At the phonons alone in r2SCAN, at 300 K level, Ti2Rh5Ga in Pbam shows an electron mean free path λ at 300 K (r2SCAN) of 4.8 nm.